Computed values

Ba1 Ca1 O6 Ti2 in Pmm2, orthorhombic, -2.4% equibiaxial strain in (100)
functional: MACE-MPA-0 (machine-learned potential)
volume: 12.3 Å³/atom

Al2 As3 In2 P1 in Cmmm, orthorhombic, at 2 GPa
functional: PET-OMat-S (machine-learned potential)
volume: 20.2 Å³/atom

O8 Pb1 S2 in C2/m, monoclinic
functional: LDA
volume: 12.8 Å³/atom

RuPtAl2 in P4/mmm
functional: vdW-DF2
volume: 14.8 Å³/atom

Al3 Cu1 Ir1 La3 Ni1 in P-62m, hexagonal
functional: PET-OMat-S (machine-learned potential)
volume: 21.1 Å³/atom

Al1 B5 N4 P2 in R3, rhombohedral
functional: r²SCAN
volume: 9.0 Å³/atom

Nb1 Se7 Te1 W3 in P3m1, trigonal, uniaxial strain ε = +1.5% along [1-100]
functional: rVV10
volume: 22.5 Å³/atom

Be1 Cd5 Te6 in P3m1, trigonal
functional: r²SCAN
volume: 33.2 Å³/atom